Q: What does ωB97M-V/SMD//B3LYP-D4 give for the reaction in which solvent water hydrolyzes the Ti–N bond of a Ti(OH)3-NHTi(OH)3 cluster mimicking an oxidized titanium nitride surface (3 further explicit waters, in pure water, hydrolysis) (remark: this method missed its lab check; includes the metal's uptake of water; the metal may hold too few waters; forms with a further bridge, which can be much lower, were left out)?
A: The free energy of the pre-reaction complex with respect to the isolated reactants at 25 °C is -15.3 kJ mol⁻¹, the Gibbs energy of activation Δ‡G from separated reactants (titanium–nitrogen bond cleavage, T = 25 °C) is 3.3 kJ mol⁻¹ and the G(product complex) − G(separated reactants) at 25 °C is -52.4 kJ mol⁻¹.

Task: estimate the LC-ωPBE-D3(BJ)/SMD//B3LYP-D4 result for the hydrolytic cleavage of the Si-O bond in aqueous Si(CH3)(OH)2-OSi(OH)3 (a cluster representing a low-k OSG dielectric) (3 further explicit waters, in pure water, associative path) (remark: this method missed its lab check).
Answer: free energy of the pre-reaction complex with respect to the isolated reactants at 25 °C 5.2 kJ mol⁻¹, free energy of the adduct intermediate relative to the isolated reactants at 25 °C 100.5 kJ mol⁻¹ and G(product complex) − G(separated reactants) at 25 °C 24.7 kJ mol⁻¹